Calculated properties

crystal	space group	system	theory	remark	result
hexagonal ZrAgAl(10-10) slab	P-62m	11.7 Å film	GGA-PBEsol	-	density of states N(E) averaged over approximately E_F ± 0.2 eV 0.813 states/eV per atom
hexagonal Sr₃MnN₃(0001) slab	P6₃/m	5.2 Å film	vdW-DF	-	density of states N(E) averaged over approximately E_F ± 0.2 eV 0.599 states/eV per atom; spin polarisation in the vicinity of the Fermi level 68.01 %; highest spin magnetic moment among all atomic sites 0.560 μB
CaFePN	P4/nmm	(100) surface, 5.4 Å film	vdW-DF-cx	-	density of states N(E) averaged over approximately E_F ± 0.2 eV 0.422 states/eV per atom; spin polarisation in the vicinity of the Fermi level -29.51 %; highest spin magnetic moment among all atomic sites 1.525 μB
orthorhombic Fe₃Ir	Pmmn	-	MS-PBEl	doubtful	density of states N(E) averaged over approximately E_F ± 0.2 eV 0.787 states/eV per atom; spin polarisation in the vicinity of the Fermi level 25.72 %; highest spin magnetic moment among all atomic sites 2.251 μB
orthorhombic CaCuO₂	Cmmm	-	v2-sregTM	-	density of states N(E) averaged over approximately E_F ± 0.2 eV 0.220 states/eV per atom
trigonal AuSnBi(11-20) slab	P3m1	8.4 Å film	HSE06	-	density of states N(E) averaged over approximately E_F ± 0.2 eV 0.445 states/eV per atom
trigonal Mn₂Ga₂Si	P-3m1	-	HSEsol	-	density of states N(E) averaged over approximately E_F ± 0.2 eV 0.519 states/eV per atom; spin polarisation in the vicinity of the Fermi level -62.60 %; highest spin magnetic moment among all atomic sites 3.100 μB
trigonal Pt₃Ag₂	P-3m1	-	GGA-PBEsol	-	density of states N(E) averaged over approximately E_F ± 0.2 eV 0.840 states/eV per atom
D1a MoNi₄(101) slab	-	11.9 Å film	BEEF-vdW	-	density of states N(E) averaged over approximately E_F ± 0.2 eV 1.021 states/eV per atom
Ni₂InSn₂	-	(100) surface slab, about 9 Å thick ({100} on the underlying tetragonal axes), with Si for the outermost Sn	WC	-	density of states N(E) averaged over approximately E_F ± 0.2 eV 0.549 states/eV per atom
tetragonal AgCuSb(100) slab	P4/nmm	12.5 Å film	vdW-DF3-opt2	-	density of states N(E) averaged over approximately E_F ± 0.2 eV 0.355 states/eV per atom
orthorhombic Ti₂AlO₅(001) slab	Cmcm	9.7 Å film	LDA	-	density of states N(E) averaged over approximately E_F ± 0.2 eV 0.505 states/eV per atom
hexagonal Sr₆RhGa₂(10-10) slab	P-62m	22.9 Å film	r²SCAN	-	density of states N(E) averaged over approximately E_F ± 0.2 eV 0.688 states/eV per atom
Ta2RuSi2	C2/m	(100) surface, 8.6 Å film	LDA	-	density of states N(E) averaged over approximately E_F ± 0.2 eV 0.749 states/eV per atom
tetragonal Ti₅NbCo₄(110) slab	P4/mmm	4.2 Å film	GGA-PBEsol	-	density of states N(E) averaged over approximately E_F ± 0.2 eV 1.041 states/eV per atom; highest spin magnetic moment among all atomic sites 0.000 μB
orthorhombic Ti₂TaAl₃	Cmmm	-	LDA	-	density of states N(E) averaged over approximately E_F ± 0.2 eV 0.690 states/eV per atom